Simulation summary

Within PET-MAD, SrZnBiSb (I4/mmm) (temperature: 800) is found to have a mean linear thermal expansion from 300 K to 800 K in dynamics under a universal potential of 24.3 10⁻⁶/K and a largest less least expansion among the cell's axes, from 300 K to 800 K, in dynamics under a universal potential of 9.0 10⁻⁶/K.